Simulation summary

YMn2PbSi (I4mm) by PBEsol (remark: not the ground state) -> density of states N(E) averaged over approximately E_F ± 0.2 eV 0.547 states/eV per atom, spin polarisation in the vicinity of the Fermi level -17.13 %, largest on-site spin moment 2.194 Bohr magnetons, orbital contribution to the magnetic moment of the most magnetic element 0.021 Bohr magnetons
AlGeTe3 (P-31m) by vdW-DF2 -> average electron effective mass 0.11 m_e
Nb6V (R-3), +1.5% (0001) biaxial strain, out-of-plane dimension fixed by PBEsol -> density of states N(E) averaged over approximately E_F ± 0.2 eV 1.527 states/eV per atom, energy relative to the unstrained structure 8.412 meV per atom, half-trace of the in-plane stress tensor (compression negative) 5.435 GPa
wurtzite cadmium selenide (P63mc) by r2SCAN+D3(BJ) -> shear sound speed (polycrystalline) 1.604 km/s, Debye temperature Θ_D from the average sound velocity 176.5 K; vs lab value: transverse speed of sound 1.59 km/s, Debye temperature 180 K